Mn₂BiCl (P4mm, No. 99) by rev-vdW-DF2 -> volume 23.1 Å³/atom
TaNbW₂Mo₂ (Amm2, No. 38), -0.8% (100) biaxial strain by MACE-MPA-0 (machine-learned potential) -> volume 16.4 Å³/atom